| compound | case | theory | overall energy barrier without zero-point correction [eV] |
|---|---|---|---|
| O out-diffusion at the Ru(0001) surface | 1.7 O atoms/nm², from the lowest-energy site at a depth of 2.15–4.3 Å to the lowest-energy site within 2.15 Å below the surface | r2SCAN+rVV10 on rescaled rev-vdW-DF2 geometries | 2.05 |